First-principles data

Within a mean-field microkinetic model on RPBE//rev-vdW-DF2 (worse than guessing on published processes), thermal ALD of Mo on Mo(110) from MoH2(EtCp)2, then O2, then CH3OH (doses: 10 Pa for 2 s then 100 Pa for 10 s then 100 Pa for 10 s, with 5 s purges) (remark: this model missed its lab check; the precursor already loosens a ligand as it lands; the model has no sink for the precursor's carbon, so any that stays limits growth; saturation is unsure, as dense layers rebuild the surface; no growth of Mo, with solid Mo4O11 favoured; that may be false, as this functional puts deposition too far uphill) is found to have a net Mo atom uptake per ALD cycle at 100 °C of 0.00 atoms/nm².